| Formula | Symmetry | Case | Theory | Remark | Result |
|---|---|---|---|---|---|
| WPdPt | Cmcm | +1.2% biaxial strain in the (100) plane | EAM (force field) | - | energy relative to the unstrained structure 3.915 meV/atom; mean in-plane stress σ_∥ (positive = tensile) 3.239 GPa |
| Y3ScHf4Ag4 | Cm | - | PET-MAD-S 1.6 (machine-learned potential) | - | bulk modulus 71 GPa |
| InGa2AlN2As2 | Pm | at 2 GPa | PET-OMat-S (machine-learned potential) | without LO-TO splitting | top zone-centre optical mode 540 cm-1 |
| ordered In₀.₅Al₀.₅N | No. 31 | - | PBEsol on HSE06 bands + SOC | - | spherically averaged electron mobility μ_n (300 K) 653.5 cm² V⁻¹ s⁻¹; μ_n (∥ stress, 300 K) 775.7 cm² V⁻¹ s⁻¹; average electron mobility perpendicular to the stress at 300 K 592.3 cm² V⁻¹ s⁻¹; one-third of the trace of the hole mobility tensor at 300 K 42.66 cm² V⁻¹ s⁻¹; hole mobility along the stress direction at 300 K 9.857 cm² V⁻¹ s⁻¹; 300 K mobility of holes averaged over directions perpendicular to the stress 59.06 cm² V⁻¹ s⁻¹ |
| AlIn₂N₃ | No. 156 | -3% biaxial strain in the (0001) plane | r2SCAN meta-GGA | - | unit-cell edge length a 3.279 Å; unit-cell edge length c 8.527 Å; density 6.245 g/cm³; nearest-neighbor distance averaged over all atoms 1.995 Å; shortest center-to-vertex distance in the N coordination polyhedron 1.849 Å; maximum distance from N to its first-shell neighbors 2.177 Å |
| AgCs₅Br₄ | No. 139 | - | r2SCAN meta-GGA | - | hole effective mass (harmonic mean over directions) 0.722 mₑ |
| Pb₂Zr₂CGe₃ | No. 25 | - | DFT (PBEsol) | - | E_form 0.46 eV/atom |
| Sn₂Ag₂CaBa | No. 44 | - | r2SCAN meta-GGA | - | computed band gap 0.00 eV |